DFT results

According to PBEsol0, a substitutional tin impurity at the aluminum site (SnAl) in AlCuSSe [Cc, No. 9] (1 in 10) (remark: doubtful) has a calculated widest band gap in the vicinity of the Fermi level of 1.217 eV.